Crystal; Space group; System; Theory; Net magnetic moment [μB/atom]; experiment
Fe5Si3; P63/mcm; +2% biaxial strain in the (0001) plane; RPBE; 1.1; unstrained Fe5Si3 (D8_8 (Mn5Si3 type), P63/mcm): saturation moment per atom = 0.606 μB (0 K)
Hf2TiNbO8; P2/m; on the lattice of Hf2TiVO8; PBE; 0.0; -
cubic SrRuO3; Pm-3m; -; PBE+rVV10L; 0.4; SrRuO3 (orthorhombic perovskite, Pnma): saturation moment per atom = 0.28 μB
MoCrN₂; P3m1, no. 156; cell parameters taken from WMoN₂; PBEsol; 0.5; -